First-principles data

compound & space group & system & functional & remark & ²⁹Si isotropic hf coupling (A$_{xx}$ + A$_{yy}$ + A$_{zz}$)/3 [MHz] & b(²⁹Si) (A∥ = a + 2b) [MHz] \\
\hline
4H-SiC & P63mc & Sc on Si's site next to interstitial F, 4H polytype, charge -1, spin 1/2, on the quasi-cubic site of Si, about C1 symmetry, nucleus: Si with 4 C at 1.81 to 1.88 Å, 1.81 Å from the atom with the most spin & HSE06 hybrid DFT & this charge is never the stable one; the isotropic part lacks core polarization & 30.4 & -1.88 \\